Simulation summary

The etch step *TaO + *F → TaOF(g) (the Ta is an adatom, and takes F from the terrace) on Ta(110) with a terrace F coverage of 7.3 nm⁻² (1.23 nm² cell) was studied in transition-state theory on r²SCAN+rVV10 (remark: not checked against measurements; the products lie above the transition state), where its log10 of the rate constant of crossing the barrier in s⁻¹ (25 °C) equals 3.5, its log10 of the rate constant of crossing the barrier in s⁻¹ (250 °C) equals 7.8 and its log10 of the rate constant of crossing the barrier in s⁻¹ (600 °C) equals 10.1.